First-principles data

1. CuLi₃ (Pm3̄m): WC+SOC density of states N(E) averaged over approximately EF ± 0.2 eV 0.369 states/eV per atom